DFT results

SmB5C (#99); HSE12s; magnetic moment per atom: 0.85 μ_B/atom
MnIrCoAl (#129), +1.6% uniaxial strain parallel to [001]; r²SCAN; magnetic moment per atom: 1.18 μ_B/atom
RuPt4Ni3 (#139); LDA; magnetic moment per atom: 0.19 μ_B/atom
MnNi2As (#123), (001) plane strained biaxially by -2.4%; MS-B86bl; magnetic moment per atom: 0.03 μ_B/atom